Calculated properties

Hf2TiSi2 (space group #127) by optB88-vdW -> formation energy -0.74 eV/atom
HgTl2PbBr4 (space group #12) by MS0 -> formation energy -0.80 eV/atom
Nb5TiC6 (space group #12) by hybrid DFT (HSE06) (remark: doubtful: it includes the strain energy of another functional's geometry) -> formation energy -0.76 eV/atom
KRuO3 (space group #14) by MACE-MPA-0 (machine-learned potential) -> formation energy -1.36 eV/atom